| crystal | space group | system | method | energy of substitution [eV] |
|---|---|---|---|---|
| Al₅PtCo₂Ir₂ | P-1 | Pb_Al (next to 6 Al, 3 Co, 4 Ir and 1 Pt), 1-in-15 replacement | HSE06 | 4.14 |
| HfWSi | Pnma | K substituting for Hf, 1 in 8 | PBEsol | 5.45 |